Calculated properties

[r2SCAN+U] ZnMnCr2O6 in R3, #146: mean Zn Bader volume = 8.7 Å3, mean Mn Bader volume = 6.8 Å3, mean Cr Bader volume = 7.7 Å3, mean O Bader volume = 11.1 Å3
[DFT (r2SCAN)] La3Ir2PtZn3 in P-62m, #189: mean La Bader volume = 20.8 Å3, mean Ir Bader volume = 26.7 Å3, mean Pt Bader volume = 25.3 Å3, mean Zn Bader volume = 16.2 Å3
[DFT (r2SCAN)] Cu3Se2Cl in Cc, #9: mean Cu Bader volume = 14.4 Å3, mean Se Bader volume = 26.7 Å3, mean Cl Bader volume = 24.4 Å3
[r2SCAN+U] Ba3FeO5 in Fmmm: mean Ba Bader volume = 23.2 Å3, mean Fe Bader volume = 8.9 Å3, mean O Bader volume = 15.4 Å3
[DFT (r2SCAN)] Sr2ZnWO6 in I4/m, #87: mean Sr Bader volume = 15.8 Å3, mean Zn Bader volume = 8.4 Å3, mean W Bader volume = 8.4 Å3, mean O Bader volume = 12.7 Å3
[r2SCAN+rVV10] C8H14NO7V in P-1, #2: mean N Bader volume = 7.3 Å3, mean H Bader volume = 5.9 Å3, mean V Bader volume = 7.1 Å3, mean C Bader volume = 7.5 Å3, mean O Bader volume = 16.3 Å3
[DFT (r2SCAN)] LaPtIn in Pnma: mean La Bader volume = 22.1 Å3, mean Pt Bader volume = 28.2 Å3, mean In Bader volume = 21.5 Å3
[DFT (r2SCAN)] Pd7SnSb2 in I4/mmm, #139: mean Pd Bader volume = 17.9 Å3, mean Sn Bader volume = 15.8 Å3, mean Sb Bader volume = 19.3 Å3
[DFT (r2SCAN)] Sr3FeN3 in Cmcm, #63: mean Sr Bader volume = 18.4 Å3, mean Fe Bader volume = 15.7 Å3, mean N Bader volume = 18.3 Å3
[r2SCAN+rVV10] SrCuSn2Se4 in Cmcm, #63: mean Sr Bader volume = 20.0 Å3, mean Cu Bader volume = 14.2 Å3, mean Sn Bader volume = 21.2 Å3, mean Se Bader volume = 31.1 Å3
[DFT (r2SCAN)] Am2O2Cl in P-3m1, #164: mean Am Bader volume = 20.6 Å3, mean O Bader volume = 14.1 Å3, mean Cl Bader volume = 27.9 Å3
[r2SCAN+U] K2CuPt2O6 in C2/m: mean K Bader volume = 18.0 Å3, mean Cu Bader volume = 9.6 Å3, mean Pt Bader volume = 13.4 Å3, mean O Bader volume = 12.7 Å3
[r2SCAN+rVV10] CuAu-ordered CuAlSe2 in P-4m2: mean Cu Bader volume = 14.1 Å3, mean Al Bader volume = 5.8 Å3, mean Se Bader volume = 32.6 Å3
[r2SCAN+rVV10] CuC8H16S4I in I4, #79: mean Cu Bader volume = 14.0 Å3, mean C Bader volume = 8.8 Å3, mean H Bader volume = 6.1 Å3, mean S Bader volume = 22.5 Å3, mean I Bader volume = 46.7 Å3
[DFT (r2SCAN)] Ce3CBi in Pm-3m: mean Ce Bader volume = 23.3 Å3, mean C Bader volume = 16.0 Å3, mean Bi Bader volume = 44.0 Å3
[DFT (r2SCAN)] Hf2MnRu in Fm-3m, #225: mean Hf Bader volume = 13.9 Å3, mean Mn Bader volume = 16.2 Å3, mean Ru Bader volume = 23.0 Å3